Calculated properties

diamond cubic Si, Pt–Sn complex (Pt_{Si}–Sn_{Si}), charge -1, spin 1/2, about C1 symmetry, nucleus: Sn with 3 Si at 2.55 to 2.56 Å and 1 Pt at 2.56 Å, part of the defect, 2.56 Å from the atom with the most spin
functional: DD-PBE0 on HSE06 geometries
remark: sensitive to the k-mesh
net spin on the atom (in its Voronoi cell): 0.010 electrons

quartz (SiO₂) (space group No. 154), Ga–Ga complex (Ga_{Si}–Ga_{Si}), in its lowest form at each charge
functional: r2SCAN meta-GGA
remark: the supercell may bias an open shell's anisotropy; not checked against measurements
lowest principal value of the elastic dipole (positive if it expands the crystal) (charge -1, Fermi level at the valence band top): 0.9 eV
middle principal value of the elastic dipole (positive if it expands the crystal) (charge -1, Fermi level at the valence band top): 3.4 eV
highest principal value of the elastic dipole (positive if it expands the crystal) (charge -1, Fermi level at the valence band top): 7.8 eV

normal-density amorphous SiO₂ prepared by bond switching with a single La interstitial, charge +3, Fermi level at mid-gap, mean over cells' lowest sites
functional: HSE06 on r2SCAN geometries
remark: not checked against measurements; the glass is a bond-switching model
solution energy (against a free La atom): -4.31 eV

β-Si₃N₄(0001) with respective NH₂ and NH surface densities of 6.0 and 6.0 nm⁻², reaction N-SiH2(SiH3)* + NH3 → N-SiH2(NH2)* + SiH4 (co-reactant's ligand exchange; following N-H* + Si3H8 → N-SiH2(SiH3)* + SiH4; the grafted Si is bonded to one NH of the surface), 1.50 nm² cell
functional: r2SCAN+rVV10
highest occupied level of the slab (before the step, relative to vacuum): -4.61 eV
lowest unoccupied level of the slab (before the step, relative to vacuum): -0.72 eV
change in the cell's outward dipole (at the transition state, from the surface before the step): -0.43 e Å
Hirshfeld charge of the reacting N atom (at the transition state): -0.15 e